Computed values

Au3Ag (P6_3/mmc), (0001) facet, 9.6 Å thick film | DFT-HSE06 (remark: doubtful: it includes the strain energy of another functional's geometry) | surface energy γ 0.8 J m⁻²